First-principles data

r²SCAN gives W3MgK4O12 [P-1] a 44 component of the elastic stiffness tensor in Voigt notation of 19.3 GPa, a 55 component of the elastic stiffness tensor in Voigt notation of 12.8 GPa, a 66 component of the elastic stiffness tensor in Voigt notation of 14.3 GPa, a 14 component of the elastic stiffness tensor in Voigt notation of 6.1 GPa, a 15 component of the elastic stiffness tensor in Voigt notation of -3.4 GPa and a 16 component of the elastic stiffness tensor in Voigt notation of 4.2 GPa.
r2SCAN+rVV10 predicts that C10H10N4O3 [C2] has an E(VB) − E(VB−1) of 0.03 eV.
r²SCAN predicts that Sr2PdAuAl4 [Amm2] has a ρλ along the worst axis of 20.6 ×10⁻¹⁶ Ω m².
r²SCAN predicts that CuMg3Sc4 [P4/mmm] has a small-sphere absorption in water over the 400–700 nm range of 27 μm²/μm³ and a small-sphere absorption in water over the 700–1350 nm range of 6.3 μm²/μm³.
r2SCAN+rVV10 shifted to the HSE06 gap predicts that C9H9Cl3 [P-1] has a long-wavelength index of refraction of 1.81, a clamped-ion dielectric permittivity ε(∞) of 3.28, a n(589 nm) of 1.85, a Δn (long-wavelength limit) of 0.344, an optical anisotropy Δn (589 nm) of 0.387 and an Abbe number V_d of 25.
r²SCAN predicts that Sn-119 Mossbauer data on SnPt6V [P4/mmm] has a δ_IS (Sn, rel. to CaSnO3 or SnO2) of 1.41 mm/s, a quadrupole splitting ΔE_Q of Sn of -0.20 mm/s, a principal EFG component V_zz at the Sn site of 2.36 ×10²¹ V/m² and a tin electric field gradient (EFG) asymmetry parameter of 0.00.
r²SCAN predicts that Th2La2S7 [Imm2] has a formation energy per atom of -2.4 eV/atom.
r²SCAN gives Ir2Y3La2 [C2/m] an iridium 5d occupation number per atom of 8.1 and a DOS-weighted average of E − E_F over occupied Ir 5d states of -2.75 eV.